DFT results

With DFT-r2SCAN, we obtain for Zn3Bi (I4/mmm, tetragonal) a calculated band-gap energy of 0.00 eV.